{"compound": "Ba3Sb2O7", "space_group": "I4/mmm", "method": "r2SCAN meta-GGA", "occupation n_5p per Ba atom": 5.9, "centroid of the occupied Ba 5p PDOS (E_F = 0) [eV]": -13.80, "occupation n_5s per Sb atom": 1.2, "centroid of the occupied Sb 5s PDOS (E_F = 0) [eV]": -8.07, "occupation n_5p per Sb atom": 1.2, "centroid of the occupied Sb 5p PDOS (E_F = 0) [eV]": -6.78}
{"compound": "Ti5Co2", "space_group": "C2/c", "method": "r2SCAN meta-GGA", "occupation n_3d per Ti atom": 2.9, "centroid of the occupied Ti 3d PDOS (E_F = 0) [eV]": -1.72, "occupation n_3d per Co atom": 7.9, "centroid of the occupied Co 3d PDOS (E_F = 0) [eV]": -2.24}
{"compound": "Nb2V4W3", "space_group": "P-3m1", "method": "r2SCAN meta-GGA", "occupation n_4d per Nb atom": 4.4, "centroid of the occupied Nb 4d PDOS (E_F = 0) [eV]": -2.00, "occupation n_3d per V atom": 3.9, "centroid of the occupied V 3d PDOS (E_F = 0) [eV]": -1.41, "occupation n_5d per W atom": 5.0, "centroid of the occupied W 5d PDOS (E_F = 0) [eV]": -2.19}
{"compound": "TaNbPd2", "space_group": "Pmmm", "method": "r2SCAN meta-GGA", "occupation n_5d per Ta atom": 3.9, "centroid of the occupied Ta 5d PDOS (E_F = 0) [eV]": -2.35, "occupation n_4d per Nb atom": 4.2, "centroid of the occupied Nb 4d PDOS (E_F = 0) [eV]": -2.23, "occupation n_4d per Pd atom": 9.1, "centroid of the occupied Pd 4d PDOS (E_F = 0) [eV]": -3.81}
{"compound": "maucherite Ni11As8", "method": "r2SCAN meta-GGA", "occupation n_3d per Ni atom": 8.8, "centroid of the occupied Ni 3d PDOS (E_F = 0) [eV]": -2.42, "occupation n_4s per As atom": 1.7, "centroid of the occupied As 4s PDOS (E_F = 0) [eV]": -12.14, "occupation n_4p per As atom": 3.7, "centroid of the occupied As 4p PDOS (E_F = 0) [eV]": -4.76}
{"compound": "LaCuSi", "space_group": "P-6m2", "method": "r2SCAN meta-GGA", "occupation n_3p per Si atom": 3.3, "centroid of the occupied Si 3p PDOS (E_F = 0) [eV]": -2.18}